First-principles data

With HSE06 hybrid DFT, we obtain for Zr-site Nb in monoclinic zirconia [P2_1/c] (charge -1, spin 1, about C1 symmetry, nucleus: Zr with 7 O at 2.05 to 2.29 Å, 3.43 Å from the atom with the most spin) (remark: hardly checked against measurements for such a metal; the isotropic part is numerically unsure by about 3 MHz; the isotropic part lacks core polarization) an isotropic ⁹¹Zr hyperfine coupling a of -2.65 MHz. With r²SCAN on HSE06 geometries, we obtain for an O vacancy complexed with Hf-site Ga in ordered Hf0.5Zr0.5O2 [Pc] (polar orthorhombic phase, Hf and Zr in alternate (001) planes, charge -2, spin 1/2, on the O site with 2 Hf and 1 Zr at a mean 2.11 Å, about C1 symmetry, nucleus: Zr with 7 O at 2.05 to 2.30 Å, with the most spin) (remark: hardly checked against measurements for such a metal; much of the isotropic part may be the PAW potential's error; the isotropic part is numerically unsure by about 3 MHz; the orbital term is left out, and may be large; the isotropic part lacks core polarization; in a test radical the isotropic part was over 25% off the all-electron value) an isotropic ⁹¹Zr hyperfine coupling a of 24.7 MHz.